{"compound": "K4Cu3Cl10", "space_group": "I4/mmm", "method": "r²SCAN", "remark": "metallic, and in good metals electrons carry most of the heat", "B/G ratio": 2.36, "longitudinal speed of sound [km s⁻¹]": 4.25, "transverse sound velocity [km s⁻¹]": 2.21, "mean acoustic wave velocity [km s⁻¹]": 2.47, "θ_D [K]": 257, "κ_ph,min [W/m·K]": 0.59}
{"compound": "Be1 K4 P2", "space_group": "R-3m, #166", "method": "r²SCAN+rVV10", "B/G ratio": 2.25, "longitudinal speed of sound [km s⁻¹]": 4.32, "transverse sound velocity [km s⁻¹]": 2.28, "mean acoustic wave velocity [km s⁻¹]": 2.55, "θ_D [K]": 240, "κ_ph,min [W/m·K]": 0.50}
{"compound": "NiRhAsO6", "space_group": "P-31c", "method": "r²SCAN+U", "B/G ratio": 1.90, "longitudinal speed of sound [km s⁻¹]": 6.77, "transverse sound velocity [km s⁻¹]": 3.77, "mean acoustic wave velocity [km s⁻¹]": 4.19, "θ_D [K]": 578, "κ_ph,min [W/m·K]": 1.7}
{"compound": "F6 Sn1 Sr1 V1", "space_group": "P-31c, #163", "method": "r²SCAN+U", "B/G ratio": 2.87, "longitudinal speed of sound [km s⁻¹]": 4.08, "transverse sound velocity [km s⁻¹]": 1.99, "mean acoustic wave velocity [km s⁻¹]": 2.24, "θ_D [K]": 265, "κ_ph,min [W/m·K]": 0.71}
{"compound": "Sr2MgS3", "space_group": "Pnma", "method": "r²SCAN", "B/G ratio": 1.86, "longitudinal speed of sound [km s⁻¹]": 5.09, "transverse sound velocity [km s⁻¹]": 2.85, "mean acoustic wave velocity [km s⁻¹]": 3.17, "θ_D [K]": 324, "κ_ph,min [W/m·K]": 0.71}
{"compound": "Al2 Ba3 Si1 Sn1", "space_group": "Imm2, #44", "method": "r²SCAN", "remark": "metallic, and in good metals electrons carry most of the heat", "B/G ratio": 1.56, "longitudinal speed of sound [km s⁻¹]": 3.90, "transverse sound velocity [km s⁻¹]": 2.29, "mean acoustic wave velocity [km s⁻¹]": 2.54, "θ_D [K]": 234, "κ_ph,min [W/m·K]": 0.45}
{"compound": "F13 Hf2 Na5", "space_group": "C2/m, #12", "method": "r²SCAN", "B/G ratio": 2.17, "longitudinal speed of sound [km s⁻¹]": 4.30, "transverse sound velocity [km s⁻¹]": 2.30, "mean acoustic wave velocity [km s⁻¹]": 2.57, "θ_D [K]": 324, "κ_ph,min [W/m·K]": 0.89}
{"compound": "Ca1 Mg2 Zn1", "space_group": "Cmcm, #63", "method": "r²SCAN", "remark": "metallic, and in good metals electrons carry most of the heat", "B/G ratio": 1.86, "longitudinal speed of sound [km s⁻¹]": 4.95, "transverse sound velocity [km s⁻¹]": 2.77, "mean acoustic wave velocity [km s⁻¹]": 3.08, "θ_D [K]": 317, "κ_ph,min [W/m·K]": 0.70}